Computed values

WC gives TiTaW2Mo4 (space group R-3m) (remark: doubtful: it includes the strain energy of another functional's geometry) a formation energy of -0.15 eV/atom.
BEEF-vdW gives Ti2CN4 (space group P-3m1) a lowest optical phonon at the zone centre (negative if imaginary) of 149.2 cm⁻¹.
LDA predicts that Co2AgAl3 intermetallic (space group P4/mmm) has a volume of 12.5 Å³/atom.
HISS gives GeSi5 (space group I-4m2) a theoretical smallest direct gap of 1.456 eV.
PBEsol gives Mg2Si (magnesium silicide) (space group Fm-3m) (+1% equibiaxial strain in (111)) a lowest optical phonon at the zone centre (negative if imaginary) of 254.5 cm⁻¹.
MACE-MPA-0 (machine-learned potential) predicts that TaAu5 intermetallic (space group C2/m) (remark: doubtful: it relaxed to a cell whose proportions differ from the given one's by over 8%) has a shear modulus (Hill average) of 26.91 GPa, a Young's modulus (Hill average) of 76.16 GPa, a Poisson's ratio (Hill average) of 0.415, a longitudinal speed of sound in a polycrystal of 3.203 km/s, a transverse speed of sound in a polycrystal of 1.220 km/s and an elastic Debye temperature of 157.7 K.
r²SCAN predicts that CrB-type YGe (biaxially strained by +1.6% in the (001) plane, cell otherwise fixed) (remark: without LO-TO splitting) has a highest zone-center phonon frequency of 199 cm-1.
r2SCAN+rVV10 predicts that Sc6Sn2C (scandium tin carbide) (space group P-3m1) (with the lattice vectors of Sc6Sn2O) has a density of states within about 0.2 eV of the Fermi level of 1.146 states/eV per atom.